When the gas-phase reaction WCl5(NiPr2) → WCl5 + NiPr2 is calculated with ωB97M-V//PBE0-D3(BJ) (remark: not checked against measurements; unsure, as CCSD(T) disagrees; spin-orbit coupling is treated only roughly), the bond dissociation enthalpy, ΔH_298 is 155.2 kJ/mol, the ΔG (298 K, 1 bar) is 90 kJ/mol, the ΔG (500 K, 1 bar) is 46 kJ/mol and the ΔG (700 K, 1 bar) is 4 kJ/mol.

We ran ωB97M-V//PBE0-D3(BJ) on the gas-phase reaction Si(NH2)4 → Si(NH2)3 + NH2 (remark: not checked against measurements) and found that its bond dissociation enthalpy, ΔH_298 is 482.8 kJ/mol, its ΔG (298 K, 1 bar) is 426 kJ/mol, its ΔG (500 K, 1 bar) is 388 kJ/mol and its ΔG (700 K, 1 bar) is 350 kJ/mol.